Calculated properties

According to LDA, Mg2Zn3O5 (space group Cm, #8) (+1.5% uniaxial strain along [100]) has a m_e* of 0.25 m_e.

At the r²SCAN level, zirconium oxysulfide (space group F-43m, #216) shows a lowest zone-center optical phonon frequency (negative if imaginary) of 49.61 cm^-1.